shandite-type Ni3Sn2S2 (space group R-3m), Sb substituting for Sn (8-fold site), 1 in 8 | GGA-PBEsol (remark: doubtful) | DOS near EF (about ±0.4 eV) 0.451 states/eV per atom
HfZrSi2O8 (space group I-4m2), neutral O vacancy (site 1 of 2), 36-atom cell, from the pure elements | SCAN (remark: doubtful: it includes the strain energy of another functional's geometry) | energy of formation 6.1 eV
In2NAs (space group R3m) | GGA-PBEsol | a-axis length 3.858 Å | cell length c 19.77 Å | mass density 6.227 g cm⁻³ | average nearest-neighbor distance ⟨dNN⟩ 2.289 Å | shortest interatomic contact 2.158 Å
IrCo (space group R-3m) | GGA-PBE (remark: not the ground state) | a-axis length 2.665 Å | cell length c 12.61 Å | mass density 16.14 g cm⁻³ | average nearest-neighbor distance ⟨dNN⟩ 2.604 Å | shortest interatomic contact 2.604 Å
GeSiO4 (space group P21/c), (001) surface, 7.1 Å film | HSE06@PBE | ionization energy 8.5 eV
Ga3Al2As2P3 (space group Cm) | DFT-LDA | avg. distance from P to its 4 NNs 2.353 Å | avg. distance from As to its 4 NNs 2.423 Å
MnCo (space group P-6m2), (11-20) surface, 4.9 Å film | GGA-PBEsol (remark: doubtful) | specific surface energy 3.8 J/m2
CdZn3Sn2O8 (space group Imm2), neutral Sn self-interstitial (Sn_i), 28-atom cell, chemical potentials of the pure elements | PBE+D3 (remark: doubtful: it includes the strain energy of another functional's geometry) | energy of formation 4.4 eV